| compound | case | functional | remark | vacuum level (VL) shift due to the adsorbate, referenced to the adsorbate-free surface [eV] |
|---|---|---|---|---|
| bare (0001) surface of α-Al₂O₃ | intact adsorbed TiBr4, surface coverage 0.73 nm⁻² | r2SCAN on r2SCAN+rVV10 geometries | partly dissociated, with a bond stretched by over 18% | 0.52 |